With r2SCAN+rVV10//rev-vdW-DF2, we obtain for CH2CH2OH(ads) on PhEt/Mo(110) (PhEt coverage 1.7 nm⁻²) (1.75 nm² cell, PhEt: ethylbenzene) (remark: the same calculation in rev-vdW-DF2 missed its lab check on clean surfaces; the search may have missed a lower arrangement of the layer) a formation energy w.r.t. CH4(g) + H2O(g) + H2(g) of 1.24 eV. Calculations on the band of the Mo-O stretch of O bonded to Mo and two Ru (one mode per cell) at the reacting site after the step MoO2Cl2 → MoO2Cl* + Cl* on Ru(0001) with hcp-site O at one-quarter-monolayer coverage in a (2×2) arrangement (1.0 nm² per periodic cell) with r2SCAN+rVV10 (remark: such values missed their lab check in r2SCAN+rVV10; the product may have lower forms) yield a harmonic frequency of 543 cm-1.